DFT results

Formula, Symmetry, Case, Method, Remark, ²⁷Al Fermi contact coupling A_iso [MHz], ²⁷Al anisotropic hyperfine constant b (A∥ = a + 2b) [MHz]
wurtzite aluminium nitride, -, "C–Ge defect pair (C_N–Ge_Al), charge +1, spin 1/2, about Cs symmetry, nucleus: Al with 3 N at 1.86 to 1.88 Å and 1 C at 2.10 Å, 2.1 Å from the atom with the most spin", HSE06, the isotropic part lacks core polarization, 13.7, 15.8
alpha-Al2O3, R-3c, "Si on Al's site next to Y on Al's site, charge 0, spin 1/2, about C3 symmetry, nucleus: Al with 6 O at 1.79 to 2.00 Å, 3.76 Å from the atom with the most spin, mean of 3 alike", r2SCAN on HSE06 geometries, this charge is never the stable one; the isotropic part lacks core polarization, 10.9, 0.92